Relaxed structures from a DFT study of Ge at the coincidence interface of Mo(110) with N-terminated TiN(111)

They can include metastable forms and reference structures, such as a clean host or a free molecule. Learned potentials proposed many of the starting structures, and made any amorphous part.

A periodic cell (GeMo82N52Ti39), relaxed in r2SCAN with the first 40 atoms held:
174
Lattice="7.2762 2.5725 0 -1.819 12.8626 0 -0.2757 -3.5504 21.373" pbc="T T T"
Ti 0.015 -1.74 17.378
Ti 2.944 -1.738 17.407
Ti 1.447 0.794 17.412
Ti 4.363 0.821 17.388
Ti 2.827 3.326 17.446
Ti 5.783 3.336 17.439
Ti 4.052 11.103 17.44
Ti -0.108 3.313 17.484
Ti 4.223 5.902 17.507
Ti -0.28 8.522 17.497
Ti 1.272 5.947 17.57
Ti 2.655 8.497 17.606
Ti 5.615 8.504 17.551
N -0.018 -0.075 18.58
N 2.939 -0.001 18.638
N 1.364 2.379 18.619
N 4.292 2.438 18.578
N 1.493 -2.5 18.743
N 5.896 0.07 18.739
N 2.763 4.922 18.721
N 5.657 4.893 18.734
N -0.099 4.889 18.769
N 4.308 7.502 18.804
N 2.532 10.395 18.79
N 5.403 10.395 18.83
N 1.118 7.726 18.938
Mo 1.327 3.854 20.045
Mo 0.167 -1.526 20.117
Mo 2.932 -1.48 20.129
Mo 4.039 3.883 20.07
Mo 5.771 6.43 20.092
Mo 2.882 6.502 20.074
Mo -0.609 1.146 20.228
Mo 2.06 1.147 20.243
Mo 4.737 1.131 20.185
Mo -0.511 8.806 20.2
Mo 3.935 11.397 20.162
Mo 0.17 6.25 20.304
Mo 4.79 8.903 20.287
Mo 2.164 9.014 20.381
Mo 1.466 3.444 1.008
Mo 4.181 3.447 1.035
Mo 6.001 6.039 0.967
Mo 0.534 6.06 1.003
Mo 3.252 6.055 0.974
Mo 2.371 8.62 1.018
Mo 5.08 8.638 1.02
Mo 2.34 0.89 1.08
Mo 6.905 3.442 1.056
Mo -0.382 8.597 1.106
Mo -1.292 11.185 1.115
Mo 1.446 11.17 1.133
Mo 4.176 11.159 1.109
Mo 3.268 13.773 1.149
Mo 0.504 2.181 3.276
Mo 3.229 2.181 3.286
Mo 5.967 2.184 3.302
Mo -0.356 4.742 3.267
Mo 2.352 4.755 3.252
Mo 5.063 4.752 3.267
Mo 1.468 7.315 3.284
Mo 4.195 7.319 3.261
Mo 0.534 9.88 3.32
Mo 3.273 9.883 3.312
Mo 6.009 9.88 3.292
Mo -0.397 12.461 3.31
Mo 2.335 12.46 3.324
Mo 5.064 12.467 3.349
Mo 2.312 0.871 5.497
Mo 5.033 0.889 5.54
Mo 1.468 3.465 5.507
Mo 4.17 3.479 5.485
Mo 6.883 3.462 5.502
Mo 0.536 6.032 5.498
Mo 3.276 6.041 5.504
Mo 5.998 6.037 5.496
Mo -0.381 8.595 5.525
Mo 2.358 8.594 5.51
Mo 5.089 8.607 5.504
Mo -1.301 11.162 5.516
Mo 1.42 11.155 5.523
Mo 4.169 11.157 5.517
Mo 1.361 -0.433 7.739
Ge 3.221 2.099 7.696
Mo 0.51 2.184 7.746
Mo 5.953 2.158 7.709
Mo -0.312 4.784 7.714
Mo 2.412 4.785 7.711
Mo 5.125 4.779 7.742
Mo 1.498 7.332 7.738
Mo 4.234 7.346 7.731
Mo 2.307 12.387 7.73
Mo -1.25 7.312 7.762
Mo 0.506 9.854 7.772
Mo 3.264 9.868 7.768
Mo 5.022 12.433 7.761
Mo 4.593 0.842 9.98
Mo 2.825 3.343 10.012
Mo 2.675 8.442 10.042
Mo 5.575 8.439 10.046
Mo -0.214 8.456 10.035
Mo 4.18 11.046 10.035
Mo -1.604 11.06 10.022
Mo 1.283 11.054 10.033
Mo 1.593 0.757 10.066
Mo -0.136 3.322 10.066
Mo 5.888 3.319 10.091
Mo 1.222 5.872 10.055
Mo 4.18 5.884 10.068
N 0.106 -0.043 11.288
N 3.069 -0.046 11.271
N 1.385 2.542 11.308
N 4.35 2.547 11.287
N 2.731 5.059 11.323
N 5.688 5.105 11.335
N 1.231 7.605 11.344
N -0.199 10.192 11.316
N 2.702 10.18 11.321
N 5.604 10.172 11.335
N 4.133 12.804 11.277
N -0.213 5.064 11.351
N 4.142 7.619 11.353
Ti 1.533 -0.925 12.522
Ti 2.906 1.67 12.527
Ti 5.863 1.665 12.521
Ti 2.64 11.924 12.53
Ti -0.062 1.68 12.557
Ti 1.323 4.223 12.586
Ti 4.266 4.238 12.564
Ti -0.199 6.769 12.609
Ti 2.726 6.776 12.616
Ti 5.652 6.79 12.607
Ti -1.707 9.34 12.554
Ti 1.228 9.338 12.591
Ti 4.149 9.341 12.6
N 0.066 -1.794 13.727
N 1.463 0.786 13.717
N 4.406 0.787 13.716
N 5.781 3.361 13.73
N -0.117 3.366 13.784
N 2.831 3.361 13.755
N 1.273 5.93 13.811
N 4.211 5.931 13.802
N -0.235 8.485 13.792
N 2.69 8.483 13.809
N 5.617 8.497 13.816
N 1.182 11.062 13.751
N 4.114 11.059 13.77
Ti 0.011 -0.076 14.971
Ti 2.953 -0.085 14.98
Ti 5.878 -0.091 14.997
Ti 1.385 2.48 14.983
Ti 4.339 2.497 14.977
Ti 2.765 5.052 15.03
Ti 5.714 5.051 15
Ti -0.284 10.202 15.015
Ti 2.653 10.201 15.041
Ti -0.17 5.054 15.069
Ti 1.24 7.628 15.099
Ti 4.166 7.632 15.092
Ti 5.59 10.203 15.068
N 1.486 -0.924 16.182
N 4.42 -0.925 16.214
N -0.064 1.633 16.209
N 2.884 1.64 16.179
N 5.825 1.647 16.172
N 4.269 4.203 16.237
N -1.74 9.359 16.246
N 1.32 4.205 16.281
N -0.21 6.772 16.339
N 2.722 6.772 16.34
N 5.661 6.77 16.306
N 1.203 9.349 16.299
N 4.124 9.343 16.335

A periodic cell (GeMo82N52Ti39), relaxed in r2SCAN with the first 40 atoms held:
174
Lattice="7.2762 2.5725 0 -1.819 12.8626 0 -0.2757 -3.5504 21.373" pbc="T T T"
Ti 0.015 -1.74 17.378
Ti 2.944 -1.738 17.407
Ti 1.447 0.794 17.412
Ti 4.363 0.821 17.388
Ti 2.827 3.326 17.446
Ti 5.783 3.336 17.439
Ti 4.052 11.103 17.44
Ti -0.108 3.313 17.484
Ti 4.223 5.902 17.507
Ti -0.28 8.522 17.497
Ti 1.272 5.947 17.57
Ti 2.655 8.497 17.606
Ti 5.615 8.504 17.551
N -0.018 -0.075 18.58
N 2.939 -0.001 18.638
N 1.364 2.379 18.619
N 4.292 2.438 18.578
N 1.493 -2.5 18.743
N 5.896 0.07 18.739
N 2.763 4.922 18.721
N 5.657 4.893 18.734
N -0.099 4.889 18.769
N 4.308 7.502 18.804
N 2.532 10.395 18.79
N 5.403 10.395 18.83
N 1.118 7.726 18.938
Mo 1.327 3.854 20.045
Mo 0.167 -1.526 20.117
Mo 2.932 -1.48 20.129
Mo 4.039 3.883 20.07
Mo 5.771 6.43 20.092
Mo 2.882 6.502 20.074
Mo -0.609 1.146 20.228
Mo 2.06 1.147 20.243
Mo 4.737 1.131 20.185
Mo -0.511 8.806 20.2
Mo 3.935 11.397 20.162
Mo 0.17 6.25 20.304
Mo 4.79 8.903 20.287
Mo 2.164 9.014 20.381
Mo 1.479 3.446 1.007
Mo 4.19 3.448 1.037
Mo 6.915 3.445 1.048
Mo 6.009 6.035 0.973
Mo 0.541 6.057 1.009
Mo 3.264 6.059 0.967
Mo 2.377 8.621 1.022
Mo 5.091 8.639 1.014
Mo 2.352 0.889 1.087
Mo -0.369 8.592 1.101
Mo -1.278 11.187 1.12
Mo 1.454 11.164 1.124
Mo 4.188 11.163 1.114
Mo 3.279 13.774 1.148
Mo 0.528 2.185 3.277
Mo 3.251 2.183 3.295
Mo 5.987 2.184 3.295
Mo 2.38 4.749 3.268
Mo -0.341 4.752 3.255
Mo 5.084 4.758 3.266
Mo 1.49 7.318 3.277
Mo 4.213 7.322 3.264
Mo 0.544 9.893 3.333
Mo 3.29 9.885 3.307
Mo 6.027 9.883 3.299
Mo -0.375 12.467 3.307
Mo 2.357 12.461 3.321
Mo 5.093 12.458 3.331
Mo 2.362 0.89 5.513
Mo 1.476 3.476 5.489
Mo 4.225 3.471 5.504
Mo 6.929 3.478 5.491
Mo 0.57 6.041 5.502
Mo 3.292 6.042 5.503
Mo 6.031 6.047 5.503
Mo -0.345 8.593 5.516
Mo 2.38 8.6 5.511
Mo 5.115 8.604 5.503
Mo -1.3 11.178 5.539
Mo 1.457 11.165 5.52
Mo 4.184 11.159 5.523
Mo 3.251 13.728 5.501
Mo 1.425 -0.422 7.726
Ge 5.978 2.085 7.688
Mo 0.607 2.21 7.738
Mo 3.261 2.171 7.725
Mo -0.272 4.794 7.721
Mo 2.456 4.792 7.719
Mo 5.178 4.79 7.724
Mo 1.526 7.335 7.748
Mo 4.269 7.351 7.723
Mo 5.087 12.392 7.747
Mo -1.228 7.313 7.759
Mo 0.535 9.87 7.765
Mo 3.292 9.867 7.77
Mo 2.315 12.433 7.752
Mo 5.784 3.343 10.007
Mo 2.669 8.447 10.037
Mo 5.568 8.442 10.043
Mo -0.216 8.465 10.038
Mo 4.169 11.045 10.038
Mo -1.595 11.115 9.986
Mo 1.297 11.056 10.023
Mo 1.569 0.762 10.081
Mo 4.526 0.77 10.05
Mo -0.165 3.32 10.067
Mo 2.813 3.316 10.069
Mo 1.214 5.874 10.053
Mo 4.153 5.88 10.061
N 3.043 -0.054 11.29
N 0.026 -0.029 11.278
N 1.348 2.541 11.323
N 4.338 2.542 11.3
N -0.223 5.063 11.35
N 2.714 5.077 11.344
N 5.666 5.064 11.312
N 1.225 7.606 11.344
N 4.135 7.617 11.345
N -0.234 10.219 11.286
N 2.699 10.178 11.324
N 5.601 10.175 11.331
N 4.164 12.799 11.282
Ti 1.519 -0.917 12.525
Ti -0.075 1.669 12.543
Ti 2.876 1.678 12.542
Ti 5.845 1.652 12.52
Ti 2.637 11.923 12.528
Ti 1.302 4.232 12.59
Ti 4.252 4.232 12.576
Ti -0.208 6.772 12.61
Ti 2.719 6.778 12.607
Ti 5.646 6.777 12.606
Ti -1.716 9.341 12.558
Ti 1.214 9.343 12.578
Ti 4.144 9.34 12.603
N 0.061 -1.791 13.727
N 1.444 0.785 13.718
N 4.393 0.785 13.717
N 5.77 3.357 13.733
N 1.173 11.063 13.746
N -0.13 3.361 13.784
N 2.818 3.362 13.761
N 1.265 5.932 13.811
N 4.201 5.933 13.802
N -0.24 8.486 13.79
N 2.681 8.488 13.806
N 5.61 8.492 13.811
N 4.104 11.056 13.77
Ti -0.001 -0.075 14.973
Ti 2.946 -0.086 14.976
Ti 5.875 -0.09 14.994
Ti 1.373 2.478 14.98
Ti 4.331 2.495 14.984
Ti 2.758 5.054 15.031
Ti 5.703 5.053 15.002
Ti -0.292 10.2 15.017
Ti 2.648 10.197 15.044
Ti -0.18 5.053 15.069
Ti 1.234 7.629 15.094
Ti 4.161 7.632 15.091
Ti 5.585 10.206 15.066
N 1.482 -0.924 16.181
N 4.417 -0.925 16.212
N -0.07 1.632 16.209
N 2.877 1.639 16.181
N 5.82 1.645 16.173
N 4.265 4.203 16.238
N -1.743 9.357 16.247
N 1.315 4.205 16.282
N -0.212 6.771 16.338
N 2.718 6.773 16.341
N 5.657 6.77 16.305
N 4.122 9.343 16.333
N 1.2 9.35 16.297

A periodic cell (GeMo82N52Ti39), relaxed in r2SCAN with the first 40 atoms held:
174
Lattice="7.2762 2.5725 0 -1.819 12.8626 0 -0.2757 -3.5504 21.373" pbc="T T T"
Ti 0.015 -1.74 17.378
Ti 2.944 -1.738 17.407
Ti 1.447 0.794 17.412
Ti 4.363 0.821 17.388
Ti 2.827 3.326 17.446
Ti 5.783 3.336 17.439
Ti 4.052 11.103 17.44
Ti -0.108 3.313 17.484
Ti 4.223 5.902 17.507
Ti -0.28 8.522 17.497
Ti 1.272 5.947 17.57
Ti 2.655 8.497 17.606
Ti 5.615 8.504 17.551
N -0.018 -0.075 18.58
N 2.939 -0.001 18.638
N 1.364 2.379 18.619
N 4.292 2.438 18.578
N 1.493 -2.5 18.743
N 5.896 0.07 18.739
N 2.763 4.922 18.721
N 5.657 4.893 18.734
N -0.099 4.889 18.769
N 4.308 7.502 18.804
N 2.532 10.395 18.79
N 5.403 10.395 18.83
N 1.118 7.726 18.938
Mo 1.327 3.854 20.045
Mo 0.167 -1.526 20.117
Mo 2.932 -1.48 20.129
Mo 4.039 3.883 20.07
Mo 5.771 6.43 20.092
Mo 2.882 6.502 20.074
Mo -0.609 1.146 20.228
Mo 2.06 1.147 20.243
Mo 4.737 1.131 20.185
Mo -0.511 8.806 20.2
Mo 3.935 11.397 20.162
Mo 0.17 6.25 20.304
Mo 4.79 8.903 20.287
Mo 2.164 9.014 20.381
Mo 1.457 3.44 1.006
Mo 4.171 3.445 1.044
Mo 6.894 3.443 1.049
Mo 5.989 6.037 0.969
Mo 0.522 6.057 1.01
Mo 3.245 6.058 0.967
Mo 2.362 8.619 1.022
Mo 5.072 8.64 1.014
Mo 2.332 0.888 1.08
Mo -0.387 8.593 1.103
Mo -1.3 11.189 1.123
Mo 1.435 11.165 1.127
Mo 4.164 11.164 1.114
Mo 3.253 13.771 1.145
Mo 0.485 2.178 3.27
Mo 3.21 2.181 3.294
Mo 5.947 2.176 3.305
Mo -0.383 4.746 3.251
Mo 2.33 4.749 3.255
Mo 5.04 4.749 3.267
Mo 1.453 7.309 3.281
Mo 4.18 7.308 3.271
Mo 0.517 9.878 3.324
Mo 3.256 9.878 3.304
Mo 5.988 9.877 3.297
Mo -0.418 12.459 3.309
Mo 2.306 12.468 3.339
Mo 5.054 12.453 3.334
Mo 2.278 0.889 5.535
Mo 6.838 3.445 5.491
Mo 1.412 3.468 5.491
Mo 4.128 3.462 5.491
Mo 0.518 6.029 5.5
Mo 3.239 6.025 5.501
Mo 5.986 6.024 5.511
Mo -0.403 8.587 5.521
Mo 2.331 8.596 5.511
Mo 5.054 8.595 5.499
Mo -1.339 11.152 5.518
Mo 1.407 11.15 5.518
Mo 4.133 11.16 5.526
Mo 3.217 13.732 5.515
Mo 1.354 -0.478 7.708
Ge 0.468 2.115 7.71
Mo 5.876 2.14 7.726
Mo 3.213 2.161 7.706
Mo -0.363 4.776 7.705
Mo 2.359 4.767 7.74
Mo 1.462 7.325 7.741
Mo 4.192 7.339 7.722
Mo 5.024 4.763 7.752
Mo -1.279 7.309 7.751
Mo 0.478 9.853 7.771
Mo 3.243 9.864 7.769
Mo 2.244 12.421 7.753
Mo 4.997 12.415 7.768
Mo 1.645 0.833 9.987
Mo 4.559 0.768 10.041
Mo -0.117 3.329 10.02
Mo -0.211 8.443 10.038
Mo 2.678 8.437 10.042
Mo 5.584 8.432 10.048
Mo 4.184 11.036 10.03
Mo -1.607 11.054 10.026
Mo 1.298 11.057 10.031
Mo 2.93 3.308 10.1
Mo 5.913 3.314 10.08
Mo 1.256 5.873 10.067
Mo 4.207 5.887 10.07
N 0.128 -0.039 11.271
N 3.024 -0.05 11.279
N 1.402 2.543 11.301
N 4.429 2.535 11.297
N -0.196 5.045 11.332
N 2.754 5.095 11.349
N 5.72 5.103 11.32
N -0.196 10.19 11.311
N 2.706 10.173 11.325
N 5.61 10.167 11.337
N 4.172 12.779 11.3
N 1.236 7.607 11.352
N 4.149 7.621 11.354
Ti 1.534 -0.92 12.514
Ti -0.03 1.673 12.543
Ti 2.923 1.681 12.533
Ti 5.873 1.654 12.526
Ti 2.656 11.918 12.527
Ti 1.335 4.231 12.583
Ti 4.279 4.248 12.573
Ti -0.195 6.766 12.618
Ti 2.733 6.785 12.615
Ti 5.673 6.782 12.599
Ti -1.693 9.335 12.566
Ti 1.231 9.338 12.59
Ti 4.158 9.338 12.601
N 0.079 -1.795 13.73
N 1.474 0.787 13.718
N 4.41 0.783 13.715
N 5.801 3.361 13.729
N 1.192 11.063 13.748
N -0.105 3.364 13.78
N 2.843 3.363 13.753
N 1.282 5.927 13.812
N 4.225 5.935 13.803
N -0.227 8.48 13.796
N 2.696 8.486 13.815
N 5.625 8.492 13.815
N 4.118 11.056 13.774
Ti 0.018 -0.077 14.976
Ti 2.957 -0.086 14.981
Ti 5.883 -0.088 14.992
Ti 1.394 2.482 14.98
Ti 4.35 2.498 14.978
Ti 2.776 5.049 15.028
Ti 5.726 5.051 15.004
Ti -0.28 10.202 15.017
Ti 2.659 10.195 15.047
Ti -0.164 5.051 15.069
Ti 1.245 7.626 15.099
Ti 4.175 7.632 15.091
Ti 5.595 10.201 15.071
N 1.49 -0.924 16.184
N 4.423 -0.925 16.213
N -0.057 1.632 16.206
N 2.888 1.641 16.179
N 5.828 1.646 16.174
N 4.275 4.204 16.238
N -1.738 9.357 16.248
N 1.324 4.205 16.281
N -0.207 6.77 16.339
N 2.726 6.772 16.341
N 5.665 6.769 16.305
N 1.206 9.348 16.301
N 4.127 9.343 16.336

A periodic cell (GeMo82N52Ti39), relaxed in r2SCAN with the first 40 atoms held:
174
Lattice="7.2762 2.5725 0 -1.819 12.8626 0 -0.2757 -3.5504 21.373" pbc="T T T"
Ti 0.015 -1.74 17.378
Ti 2.944 -1.738 17.407
Ti 1.447 0.794 17.412
Ti 4.363 0.821 17.388
Ti 2.827 3.326 17.446
Ti 5.783 3.336 17.439
Ti 4.052 11.103 17.44
Ti -0.108 3.313 17.484
Ti 4.223 5.902 17.507
Ti -0.28 8.522 17.497
Ti 1.272 5.947 17.57
Ti 2.655 8.497 17.606
Ti 5.615 8.504 17.551
N -0.018 -0.075 18.58
N 2.939 -0.001 18.638
N 1.364 2.379 18.619
N 4.292 2.438 18.578
N 1.493 -2.5 18.743
N 5.896 0.07 18.739
N 2.763 4.922 18.721
N 5.657 4.893 18.734
N -0.099 4.889 18.769
N 4.308 7.502 18.804
N 2.532 10.395 18.79
N 5.403 10.395 18.83
N 1.118 7.726 18.938
Mo 1.327 3.854 20.045
Mo 0.167 -1.526 20.117
Mo 2.932 -1.48 20.129
Mo 4.039 3.883 20.07
Mo 5.771 6.43 20.092
Mo 2.882 6.502 20.074
Mo -0.609 1.146 20.228
Mo 2.06 1.147 20.243
Mo 4.737 1.131 20.185
Mo -0.511 8.806 20.2
Mo 3.935 11.397 20.162
Mo 0.17 6.25 20.304
Mo 4.79 8.903 20.287
Mo 2.164 9.014 20.381
Mo 1.477 3.442 1.012
Mo 6.913 3.447 1.048
Mo 4.192 3.45 1.035
Mo 6.008 6.04 0.966
Mo 0.54 6.059 1.003
Mo 3.26 6.057 0.972
Mo 2.377 8.621 1.018
Mo 5.086 8.642 1.018
Mo 2.35 0.893 1.08
Mo -0.37 8.598 1.106
Mo -1.278 11.189 1.12
Mo 1.456 11.168 1.128
Mo 4.184 11.162 1.107
Mo 3.277 13.775 1.153
Mo 0.523 2.191 3.276
Mo 3.251 2.186 3.293
Mo 5.989 2.187 3.304
Mo 5.09 4.749 3.282
Mo -0.346 4.755 3.256
Mo 2.372 4.76 3.252
Mo 1.486 7.321 3.282
Mo 4.211 7.327 3.256
Mo 0.553 9.882 3.317
Mo 3.28 9.897 3.321
Mo 6.021 9.886 3.296
Mo -0.38 12.467 3.301
Mo 2.359 12.468 3.322
Mo 5.093 12.457 3.329
Mo 2.373 0.907 5.491
Mo 1.47 3.481 5.49
Mo 4.197 3.485 5.479
Mo 6.943 3.464 5.527
Mo 0.564 6.04 5.499
Mo 3.293 6.047 5.504
Mo 6.015 6.047 5.501
Mo -0.356 8.596 5.524
Mo 2.385 8.6 5.504
Mo 5.109 8.608 5.502
Mo -1.297 11.156 5.501
Mo 1.43 11.176 5.539
Mo 4.185 11.172 5.524
Mo 3.265 13.746 5.518
Ge 1.407 -0.476 7.693
Mo 0.574 2.217 7.742
Mo 3.275 2.18 7.699
Mo 5.934 2.152 7.712
Mo -0.279 4.798 7.709
Mo 2.45 4.801 7.718
Mo 5.154 4.785 7.74
Mo 1.518 7.336 7.743
Mo 4.258 7.358 7.73
Mo -1.231 7.318 7.764
Mo 0.562 9.833 7.762
Mo 3.296 9.885 7.767
Mo 2.313 12.431 7.752
Mo 5.056 12.449 7.764
Mo 1.542 0.758 10.016
Mo 4.557 0.79 10.047
Mo 2.669 8.449 10.042
Mo 5.565 8.441 10.04
Mo -0.219 8.464 10.043
Mo 4.185 11.042 10.031
Mo -1.649 11.065 10.028
Mo 1.296 11.074 10.009
Mo -0.156 3.309 10.065
Mo 2.813 3.319 10.056
Mo 5.828 3.311 10.087
Mo 1.209 5.872 10.051
Mo 4.158 5.883 10.063
N 0.061 -0.041 11.291
N 3.022 -0.048 11.279
N 1.359 2.504 11.3
N 4.324 2.541 11.304
N -0.224 5.063 11.345
N 2.716 5.078 11.341
N 5.666 5.099 11.334
N 1.226 7.604 11.343
N -0.205 10.208 11.306
N 2.679 10.199 11.302
N 5.603 10.172 11.334
N 4.158 12.79 11.302
N 4.134 7.619 11.35
Ti 1.516 -0.929 12.522
Ti 2.877 1.665 12.515
Ti 5.837 1.662 12.527
Ti 2.636 11.927 12.545
Ti -0.076 1.675 12.561
Ti 1.311 4.22 12.586
Ti 4.249 4.241 12.574
Ti -0.205 6.77 12.614
Ti 2.718 6.782 12.611
Ti 5.645 6.786 12.603
Ti -1.708 9.343 12.552
Ti 1.22 9.339 12.588
Ti 4.141 9.346 12.595
N 0.058 -1.794 13.731
N 1.448 0.784 13.719
N 4.391 0.788 13.716
N 5.77 3.359 13.735
N 1.175 11.065 13.748
N -0.128 3.365 13.784
N 2.818 3.359 13.759
N 1.266 5.926 13.808
N 4.202 5.933 13.803
N -0.241 8.484 13.792
N 2.685 8.487 13.81
N 5.609 8.497 13.811
N 4.107 11.058 13.771
Ti 0.002 -0.075 14.977
Ti 2.945 -0.084 14.98
Ti 5.877 -0.093 14.997
Ti 1.375 2.48 14.981
Ti 4.33 2.494 14.979
Ti 2.756 5.055 15.034
Ti 5.705 5.053 15.003
Ti -0.285 10.2 15.017
Ti 2.646 10.198 15.043
Ti -0.177 5.051 15.068
Ti 1.236 7.63 15.097
Ti 4.161 7.633 15.088
Ti 5.585 10.203 15.069
N 1.482 -0.925 16.182
N 4.417 -0.924 16.213
N -0.069 1.632 16.209
N 2.877 1.64 16.181
N 5.819 1.645 16.174
N 4.264 4.203 16.238
N -1.741 9.358 16.247
N 1.316 4.205 16.282
N -0.212 6.771 16.337
N 2.72 6.773 16.341
N 5.657 6.771 16.306
N 1.201 9.348 16.299
N 4.121 9.344 16.334

A periodic cell (GeMo82N52Ti39), relaxed in r2SCAN with the first 40 atoms held:
174
Lattice="7.2762 2.5725 0 -1.819 12.8626 0 -0.2757 -3.5504 21.373" pbc="T T T"
Ti 0.015 -1.74 17.378
Ti 2.944 -1.738 17.407
Ti 1.447 0.794 17.412
Ti 4.363 0.821 17.388
Ti 2.827 3.326 17.446
Ti 5.783 3.336 17.439
Ti 4.052 11.103 17.44
Ti -0.108 3.313 17.484
Ti 4.223 5.902 17.507
Ti -0.28 8.522 17.497
Ti 1.272 5.947 17.57
Ti 2.655 8.497 17.606
Ti 5.615 8.504 17.551
N -0.018 -0.075 18.58
N 2.939 -0.001 18.638
N 1.364 2.379 18.619
N 4.292 2.438 18.578
N 1.493 -2.5 18.743
N 5.896 0.07 18.739
N 2.763 4.922 18.721
N 5.657 4.893 18.734
N -0.099 4.889 18.769
N 4.308 7.502 18.804
N 2.532 10.395 18.79
N 5.403 10.395 18.83
N 1.118 7.726 18.938
Mo 1.327 3.854 20.045
Mo 0.167 -1.526 20.117
Mo 2.932 -1.48 20.129
Mo 4.039 3.883 20.07
Mo 5.771 6.43 20.092
Mo 2.882 6.502 20.074
Mo -0.609 1.146 20.228
Mo 2.06 1.147 20.243
Mo 4.737 1.131 20.185
Mo -0.511 8.806 20.2
Mo 3.935 11.397 20.162
Mo 0.17 6.25 20.304
Mo 4.79 8.903 20.287
Mo 2.164 9.014 20.381
Mo 1.468 3.441 1.015
Mo 4.182 3.446 1.038
Mo 6.907 3.443 1.049
Mo 6 6.036 0.969
Mo 0.537 6.061 1.001
Mo 3.253 6.056 0.971
Mo 2.374 8.621 1.018
Mo 5.082 8.636 1.021
Mo 2.34 0.889 1.078
Mo -0.375 8.592 1.103
Mo -1.286 11.186 1.118
Mo 1.446 11.17 1.131
Mo 4.18 11.16 1.109
Mo 3.268 13.777 1.149
Mo 0.509 2.183 3.279
Mo 3.235 2.183 3.296
Mo 5.973 2.183 3.303
Mo -0.362 4.748 3.257
Mo 2.351 4.752 3.254
Mo 5.069 4.754 3.263
Mo 1.476 7.305 3.292
Mo 4.196 7.318 3.256
Mo 0.542 9.877 3.316
Mo 3.276 9.881 3.307
Mo 6.013 9.877 3.294
Mo -0.402 12.474 3.323
Mo 2.34 12.462 3.322
Mo 5.079 12.456 3.334
Mo 2.346 0.885 5.511
Mo 1.445 3.466 5.498
Mo 4.163 3.465 5.48
Mo 6.872 3.48 5.531
Mo 0.535 6.025 5.501
Mo 3.285 6.024 5.514
Mo 6.004 6.045 5.501
Mo -0.378 8.595 5.523
Mo 2.35 8.595 5.507
Mo 5.089 8.602 5.5
Mo -1.287 11.153 5.508
Mo 1.429 11.159 5.516
Mo 4.166 11.158 5.517
Mo 3.248 13.731 5.51
Mo 1.391 -0.434 7.722
Mo 5.972 2.117 7.674
Mo 3.259 2.182 7.725
Mo -0.327 4.765 7.734
Mo 2.377 4.799 7.724
Ge 5.131 4.754 7.726
Mo 1.482 7.324 7.737
Mo 4.202 7.348 7.716
Mo 2.294 12.416 7.744
Mo 0.624 2.211 7.757
Mo -1.256 7.301 7.758
Mo 0.506 9.855 7.77
Mo 3.269 9.867 7.758
Mo 5.029 12.424 7.765
Mo 4.557 0.763 10.046
Mo 5.798 3.35 9.998
Mo 4.186 5.866 10.028
Mo 2.678 8.439 10.04
Mo -0.214 8.454 10.033
Mo 4.178 11.027 10.024
Mo -1.601 11.081 10.034
Mo 1.306 11.059 10.015
Mo 1.525 0.738 10.075
Mo -0.088 3.321 10.123
Mo 2.84 3.314 10.071
Mo 1.238 5.881 10.061
Mo 5.586 8.436 10.056
N 3.029 -0.053 11.278
N 0.005 -0.025 11.279
N 1.396 2.521 11.335
N 4.355 2.539 11.298
N 2.745 5.081 11.329
N 5.692 5.091 11.327
N 1.23 7.607 11.347
N 4.146 7.593 11.333
N -0.198 10.194 11.306
N 2.703 10.175 11.322
N 5.604 10.174 11.337
N 4.16 12.778 11.292
N -0.21 5.08 11.359
Ti 1.523 -0.927 12.512
Ti 2.891 1.674 12.543
Ti 5.853 1.664 12.505
Ti 2.637 11.924 12.525
Ti -0.062 1.679 12.568
Ti 1.313 4.235 12.583
Ti 4.275 4.245 12.572
Ti -0.202 6.773 12.617
Ti 2.732 6.778 12.602
Ti 5.658 6.787 12.609
Ti -1.711 9.341 12.557
Ti 1.223 9.339 12.587
Ti 4.147 9.336 12.602
N 0.063 -1.795 13.727
N 1.453 0.781 13.718
N 4.399 0.783 13.713
N 5.777 3.357 13.737
N 1.178 11.063 13.748
N -0.117 3.365 13.785
N 2.831 3.364 13.758
N 1.277 5.932 13.812
N 4.211 5.936 13.803
N -0.237 8.485 13.793
N 2.689 8.485 13.809
N 5.616 8.495 13.816
N 4.109 11.053 13.77
Ti 0.005 -0.079 14.972
Ti 2.946 -0.086 14.977
Ti 5.874 -0.091 14.994
Ti 1.382 2.481 14.983
Ti 4.339 2.491 14.984
Ti 2.768 5.051 15.034
Ti 5.711 5.054 15.005
Ti -0.285 10.197 15.017
Ti 2.654 10.196 15.047
Ti -0.171 5.049 15.065
Ti 1.241 7.631 15.098
Ti 4.166 7.633 15.091
Ti 5.592 10.202 15.073
N 1.483 -0.926 16.182
N 4.417 -0.925 16.213
N -0.065 1.632 16.208
N 2.881 1.639 16.181
N 5.824 1.644 16.175
N 4.269 4.203 16.238
N -1.741 9.358 16.247
N 1.319 4.206 16.282
N -0.208 6.77 16.338
N 2.722 6.772 16.34
N 5.661 6.77 16.306
N 4.123 9.343 16.334
N 1.203 9.35 16.3
